DFT results

BaSr3Zr4O12 (#111), +1% (001) biaxial strain
functional: GLLB-SC
average electron effective mass: 0.73 mₑ